Calculated properties

According to HISS, neutral Ca_{Bi} in tetragonal Ca2GaBi4 (space group I4/mmm) (28 atoms per supercell) has a density of states within about 0.4 eV of the Fermi level of 0.304 states/eV per atom.